Simulation summary

r²SCAN ΔSCF on r²SCAN+rVV10 geometries predicts that a surface Ta atom (bonded to 5 N, and to F and C of the adsorbate; 0.1 Å below the adsorbate-free surface's top heavy atom) beside reacted hexafluorobutadiene (split into C4F2 (on N and Ta) and 4 × F (on Ta)) on bare cubic TaN(100), distorted (coverage 0.65 per nm²) (remark: its lab check passed, but had no case like this; the thin slab distorts; the surface is metastable, as it has a lower form; the slab is probably too thin, so it may be 0.4 eV off; its calibration, in a metal, may not carry over; other products may be lower) has a core-level Ta 4f7/2 binding energy (from the Fermi level, calibrated to one measured line) of 25.06 eV.